Q: What does LDA give for Sc3In (space group Pm-3m)?
A: The bulk modulus is 72 GPa.

Q: What does HSE06 give for Ti3CrC4 (space group No. 65)?
A: The net magnetic moment is 0.24 μB per atom.

Q: What does PBEsol give for RuVO3 (space group No. 148) (remark: doubtful: the average over energy may be far from the value at the Fermi level itself, and can even change the other way)?
A: The density of states within about 0.2 eV of the Fermi level is 0.621 states/eV per atom and the spin polarisation near the Fermi level is 70.29 %.

Q: What does r²SCAN give for IrRhCoCu (space group No. 156)?
A: The formation energy is 0.02 eV per atom.

Task: estimate the PBEsol result for MgTaAu6 (space group No. 123).
Answer: elastic constant C33 175.2 GPa, elastic constant C44 49.29 GPa and Poisson's ratio (Hill average) 0.420

Task: estimate the MACE-MPA-0 (machine-learned potential) result for SnHgSeTe (space group No. 119).
Answer: lowest optical phonon at the zone centre (negative if imaginary) -50.98 cm⁻¹

Task: estimate the SevenNet-l3i5 (machine-learned potential) result for ScNbNi4Al2 (space group P-6m2).
Answer: lowest optical phonon at the zone centre (negative if imaginary) 99.42 cm⁻¹

Q: What does HSE12s give for TaNbZn6 (space group No. 123)?
A: The density of states within about 0.2 eV of the Fermi level is 0.291 states/eV per atom.

Task: estimate the mBJ result for Si5Ge3Sn2 (space group No. 8) (-0.75% [001] uniaxial strain).
Answer: theoretical band gap 0.62 eV

Q: What does MACE-MPA-0 (machine-learned potential) give for YbAg2P2 (space group P-3m1)?
A: The bulk modulus is 70 GPa.

Task: estimate the LDA result for Al6Te2Se3S (space group P3m1) (+2% biaxial strain in the (0001) plane).
Answer: theoretical smallest direct gap 1.206 eV

Task: estimate the vdW-DF-C09 result for Mg2PbZn2Te5 (space group No. 160) (remark: doubtful: it includes the strain energy of another functional's geometry).
Answer: formation energy -0.43 eV per atom

Q: What does r²SCAN give for In2Ga3As2P3 (space group No. 44)?
A: The hole mass (harmonic mean over directions) is 0.162 m_e.

Task: estimate the r2SCAN+rVV10 result for V5Cu (space group P4/mmm).
Answer: volume 12.9 Å³ per atom

Q: What does PBEsol+U+SOC give for NaLaRuH6 (space group F-43m)?
A: The theoretical band gap is 2.15 eV.

Q: What does r²SCAN give for YTiTa2O8 (space group P2)?
A: The onset of strong absorption (10 per μm) is 4.445 eV, the reflectance at 589 nm is 14.66 %, the refractive index at 589 nm is 2.225, the extinction coefficient at 589 nm is 0.165, the refractive index at 193 nm is 2.369 and the extinction coefficient at 193 nm is 1.308.

Q: What does PBEsol give for BaSrSb2O6 (space group Cm) (remark: doubtful)?
A: The hole mass (harmonic mean over directions) is 0.749 m_e.

Task: estimate the AM05 result for La2Pt2Pd2P3 (space group No. 119).
Answer: theoretical band gap 0.00 eV

Q: What does LDA give for C10H6Se2 (space group No. 2) (remark: doubtful: it includes the strain energy of another functional's geometry)?
A: The formation energy is 0.24 eV per atom.

Q: What does PET-OMat-S (machine-learned potential) give for RuRhNi3Al5 (space group No. 99)?
A: The formation energy is -0.75 eV per atom.

Task: estimate the r2SCAN+rVV10 result for SnReS4 (space group No. 12).
Answer: density of states within about 0.2 eV of the Fermi level 0.328 states/eV per atom, spin polarisation near the Fermi level 50.52 % and largest spin moment on one atom 1.800 μB

Task: estimate the MACE-MPA-0 (machine-learned potential) result for Ti6Nb3FeRu2 (space group No. 65) (-4.5% [100] uniaxial strain, lateral dimensions fixed).
Answer: energy relative to the unstrained cell 22.65 meV/atom and uniaxial stress, positive in tension -10.62 GPa

Task: estimate the r²SCAN result for SnTe3 (space group No. 129).
Answer: bulk modulus 45 GPa

Q: What does PBEsol+SOC give for Cr4Zn2CP (space group No. 164) (remark: doubtful)?
A: The largest spin moment on one atom is 0.038 μB.